- FeTaZr$_{2}$ in P4mm, no. 99: r²SCAN electronic DOS in a window of about ±0.2 eV centered on the Fermi energy 0.854 states/eV per atom, mean Fermi velocity ⟨v$_{F}$⟩ 2.853 10⁵ m/s, spin polarization around the Fermi energy -13.22 %, largest local spin magnetic moment μ$_{spin}$ 1.788 μB